When Ba₄B₂ON₄ (No. 64) is calculated with DFT (r2SCAN), the electron density of states mass is 2.7 m_e, the effective density of conduction states at 300 K is 1.1e+20 per cm³, the distance to the next conduction band is 0.09 eV, the hole mass is 1.7 m_e, the hole density of states mass is 5.3 m_e and the effective density of valence states at 300 K is 3.1e+20 per cm³.
When C12H12CuN2O6S (C2/c) is calculated with r2SCAN+rVV10, the electron density of states mass is 19 m_e, the effective density of conduction states at 300 K is 2.1e+21 per cm³, the distance to the next conduction band of its spin is 0.00 eV, the distance to the conduction bottom of the other spin is 0.42 eV, the hole mass is 20 m_e and the hole density of states mass is 11 m_e.
We ran r2SCAN+rVV10 on KPrSiS₄ (No. 4) and found that its electron density of states mass is 2.0 m_e, its effective density of conduction states at 300 K is 6.8e+19 per cm³, its distance to the next conduction band is 0.53 eV, its hole mass is 1.1 m_e, its hole density of states mass is 4.7 m_e and its effective density of valence states at 300 K is 2.5e+20 per cm³.
When InTeS (No. 14) is calculated with r2SCAN+rVV10, the electron density of states mass is 0.50 m_e, the effective density of conduction states at 300 K is 8.9e+18 per cm³, the distance to the next conduction band is 0.02 eV, the hole mass is 0.39 m_e, the hole density of states mass is 2.9 m_e and the effective density of valence states at 300 K is 1.2e+20 per cm³.
We ran r2SCAN+rVV10 on TlSmSiSe₄ (No. 11) and found that its electron density of states mass is 0.95 m_e, its effective density of conduction states at 300 K is 2.3e+19 per cm³, its distance to the next conduction band is 0.36 eV, its hole mass is 0.93 m_e, its hole density of states mass is 1.2 m_e and its effective density of valence states at 300 K is 3.3e+19 per cm³.
When MgBeSe₂ (No. 8) is calculated with DFT (r2SCAN), the electron density of states mass is 0.97 m_e, the effective density of conduction states at 300 K is 2.4e+19 per cm³, the distance to the next conduction band is 0.79 eV, the hole mass is 0.73 m_e, the hole density of states mass is 1.5 m_e and the effective density of valence states at 300 K is 4.7e+19 per cm³.
We ran DFT (r2SCAN) on Mg₂PH (No. 166) and found that its electron density of states mass is 0.96 m_e, its effective density of conduction states at 300 K is 2.4e+19 per cm³, its distance to the next conduction band is 0.90 eV, its hole mass is 0.83 m_e, its hole density of states mass is 3.8 m_e and its effective density of valence states at 300 K is 1.8e+20 per cm³.
We ran DFT (r2SCAN) on Ca₅PbS₆ (No. 12) and found that its electron density of states mass is 0.93 m_e, its effective density of conduction states at 300 K is 2.2e+19 per cm³, its distance to the next conduction band is 0.61 eV, its hole mass is 2.9 m_e, its hole density of states mass is 5.3 m_e and its effective density of valence states at 300 K is 3e+20 per cm³.
We ran r2SCAN+rVV10 on C8H9BrO2 (Pnma) and found that its electron density of states mass is 7.3 m_e, its effective density of conduction states at 300 K is 4.9e+20 per cm³, its distance to the next conduction band is 0.00 eV, its hole mass is 2.8 m_e, its hole density of states mass is 3.4 m_e and its effective density of valence states at 300 K is 1.6e+20 per cm³.
We ran r2SCAN+rVV10 on Rb₃Au₃Bi₂ (No. 166) and found that its electron density of states mass is 0.37 m_e, its effective density of conduction states at 300 K is 5.6e+18 per cm³, its distance to the next conduction band is 0.75 eV, its hole mass is 0.49 m_e, its hole density of states mass is 2.7 m_e and its effective density of valence states at 300 K is 1.1e+20 per cm³.
When ordered Rb₁.₅K₀.₅OsO₄ (No. 164) is calculated with DFT (r2SCAN), the electron density of states mass is 8.8 m_e, the effective density of conduction states at 300 K is 6.6e+20 per cm³, the distance to the next conduction band of its spin is 0.01 eV, the hole mass is 22 m_e, the hole density of states mass is 15 m_e and the effective density of valence states at 300 K is 1.4e+21 per cm³.
When C₁₃H₁₂N₄O₂S₂ (No. 2) is calculated with r2SCAN+rVV10, the electron density of states mass is 9.5 m_e, the effective density of conduction states at 300 K is 7.3e+20 per cm³, the distance to the next conduction band is 0.04 eV, the hole mass is 14 m_e, the hole density of states mass is 9.9 m_e and the effective density of valence states at 300 K is 7.9e+20 per cm³.